1. SnZn2Se4 (space group I-42m): r2SCAN+rVV10 formation energy -0.64 eV per atom